Simulation summary

bixbyite In2O3 (space group Ia-3), Mo on In's site next to a vacancy of In, charge +1, spin 1/2, on the In site with 6 O at a mean 2.18 Å and the In site with 6 O at a mean 2.19 Å, about C1 symmetry, nucleus: In with 6 O at 2.11 to 2.22 Å, 2.16 Å from the atom with the most spin
functional: DD-PBE0 on HSE06 geometries
remark: this charge is never the stable one; the isotropic part lacks core polarization
isotropic ¹¹⁵In hyperfine coupling a: -122 MHz
axial ¹¹⁵In hyperfine coupling b (A∥ = a + 2b): -1.97 MHz